Calculated properties

Calculations on CrPd4Au3 [I4/mmm] (ferromagnetic order) with r²SCAN-L yield a volume of 16.2 Å³/atom.
With PBEsol, we obtain for FeRhNi4 [Amm2] (biaxially strained by +1% in the (001) plane) a maximum distance from Fe to its first-shell neighbors of 2.567 Å and a (001) out-of-plane strain of -0.842 %.
With PBEsol, we obtain for PdNi3GeSi3 [R3] a volume of 12.3 Å³/atom.
With HSE06, we obtain for WTi2O6 [C2] a near-Fermi-level density of states (DOS, window half-width ≈ 0.2 eV) of 0.114 states/eV per atom, a degree of spin polarisation around EF of 99.89 % and a highest spin moment of any atom of 0.592 Bohr magnetons.
Calculations on MnCo4Te6 [R-3] ((0001) biaxial strain, ε∥ = -3%, ε⊥ = 0) with HSE06 (remark: not the ground state) yield a near-Fermi-level density of states (DOS, window half-width ≈ 0.4 eV) of 0.291 states/eV per atom, a degree of spin polarisation around EF of 54.73 % and a highest spin moment of any atom of 4.176 Bohr magnetons.
Calculations on indium disilicate (In2Si2O7) [Fd-3m] ((001) biaxial strain, ε∥ = +2%, ε⊥ = 0) with PBEsol (remark: doubtful) yield a direction-averaged hole mass mh (harmonic mean) of 1.609 m_e.
With MACE-MPA-0 (machine-learned potential), we obtain for Ca2PbBiO6 [R3] (biaxially strained by -1% in the (10-10) plane) a volume of 14.8 Å³/atom.
Calculations on Rb3K2LiP2 [R-3m] with HSE06 yield a volume of 32.4 Å³/atom.
Calculations on Ag2MgSiS2Se2 [C2] with PBEsol yield an E_form of -0.56 eV/atom.
Calculations on Co4NiCu [P-6] with PBEsol yield a lowest optical phonon frequency at Γ (imaginary shown as negative) of 152.3 1/cm.
Calculations on In4P2AsSb [Pmm2] with r2SCAN yield a compression modulus of 58 GPa.
Calculations on rutile SnO2 [P42/mnm] (+0.8% uniaxial strain along [110]) with PBEsol yield a total energy per atom referenced to zero strain of 0.709 meV per atom and a uniaxial stress (tension positive) of 2.615 GPa.
Calculations on Sr2ZrBiO6 [P2_1/c] (+1.5% uniaxial deformation along [010], cell otherwise fixed) with r2SCAN yield a near-Fermi-level density of states (DOS, window half-width ≈ 0.4 eV) of 0.207 states/eV per atom, a total energy per atom referenced to zero strain of 2.070 meV per atom and a uniaxial stress (tension positive) of 3.328 GPa.
With HSE06, we obtain for Cs3Na3Bi2 [P3m1] an E_form of -0.40 eV/atom.
With PBEsol, we obtain for LiSr2AgO4 [P4/mmm] (remark: doubtful) a direction-averaged hole mass mh (harmonic mean) of 1.600 m_e.
With HSEsol+SOC, we obtain for Y4CoRhPd [P2/m] a computed electronic band gap of 0.00 eV.
With BEEF-vdW, we obtain for MnPtSe4 [C2/m] (remark: doubtful: it relaxed to a cell whose proportions differ from the given one's by over 8%) a volume of 24.4 Å³/atom.
With PBEsol, we obtain for Co6Rh [C2/m] a near-Fermi-level density of states (DOS, window half-width ≈ 0.2 eV) of 1.274 states/eV per atom, a degree of spin polarisation around EF of -51.35 % and a highest spin moment of any atom of 1.734 Bohr magnetons.
With r2SCAN, we obtain for ZrGeSiN4 [Imma] (+0.5% biaxial strain in the (001) plane) a volume of 10.8 Å³/atom.
With PBEsol, we obtain for Sn6SSeTe4 [Cm] a compression modulus of 15 GPa.
With MS-B86bl, we obtain for Sc4Te3Se [Cmmm] a near-Fermi-level density of states (DOS, window half-width ≈ 0.4 eV) of 0.598 states/eV per atom.
With PBEsol, we obtain for Nb3Mo3Ni2 [P4mm] a compression modulus of 219 GPa.
Calculations on BaHgPb [P6_3/mmc] with SG4 yield a near-Fermi-level density of states (DOS, window half-width ≈ 0.2 eV) of 0.256 states/eV per atom.
Calculations on CBrAs [R3m] (biaxially strained by -1% in the (0001) plane) with rVV10 yield a volume of 27.9 Å³/atom.